First-principles data

α-cristobalite SiO2(101) with 4.9 single silanols per nm², reaction O-Mo(NtBu)2(NMe2)* + H2S → O-Mo(NtBu)2(SH)* + HNMe2 (co-reactant's ligand exchange; following O-H* + Mo(NtBu)2(NMe2)2 → O-Mo(NtBu)2(NMe2)* + HNMe2; the grafted Mo is bonded to one O of the surface), 1.63 nm² cell | RPBE//r²SCAN+rVV10 (remark: not checked against measurements) | adsorption energy before reaction (negative if bound): 0.01 eV | reaction energy (from the separated reactants to the separated products): -0.26 eV | reaction energy (from the separated reactants to the separated products, at the best site found): -0.57 eV | reaction energy (from the separated reactants to the adsorbed products, before desorption): 0.46 eV | desorption energy of the gaseous product: -0.72 eV
amorphous Si3N4 with NH2 and NH surface densities of 4.3 and 4.3 nm⁻², etch step (*N)2SiF2 + H2O(g) → (*N)SiF2(OH) + *NH (H2O breaking the Si-N back bond; once the site has reacted with 1 HF), Si center, neighbors before reaction F (1.59 Å), F (1.60 Å), N (1.72 Å) and N (1.73 Å), scission of the 1.72 Å bond, 1.16 nm² cell | rev-vdW-DF2//r²SCAN+rVV10 (remark: not checked against measurements; one patch of a glass that a learned potential made; one site of one small amorphous model; the surface is metastable, as it has a lower form) | adsorption energy before reaction (negative if bound): -0.60 eV | reaction energy (from the separated reactants to the product, at the best site found): -1.24 eV
Si(001) surface with a 2×1 surface unit cell and H termination, reaction SiCl2(g) + H* → SiHCl2* (insertion in a surface bond) at a surface Ge atom next to Ge, surface supercell of 2.36 nm² | HSE06-D3(BJ)//r²SCAN+rVV10 (remark: not checked against measurements) | adsorption energy before reaction (negative if bound): -0.77 eV | reaction energy (from the separated reactants to the product): -2.31 eV
otherwise H-passivated Si(001)-2×1 surface with rebonded SB steps, reaction GeH3CH3(g) → GeH2CH3* + H* (dissociative adsorption) at two neighbouring rebonded atoms at a step's foot (bare Si and bare Si), surface supercell of 4.73 nm² | r²SCAN+rVV10 (remark: not checked against measurements) | adsorption energy before reaction (negative if bound): -0.39 eV | reaction energy (from the separated reactants to the product): -2.68 eV
otherwise H-passivated 4H-SiC(000-1) surface with bilayer-high steps, reaction SiCl2(g) → SiCl2* (addition to dangling bonds; the Si atom bridges the two sites) at an atom of a step's edge and a top atom bonded to it (bare Si and bare C), surface supercell of 2.62 nm² | HSE06-D3(BJ)//r²SCAN+rVV10 with a ωB97M-V cluster correction (remark: not checked against measurements; one of the step's bonds has already formed) | adsorption energy before reaction (negative if bound): -1.84 eV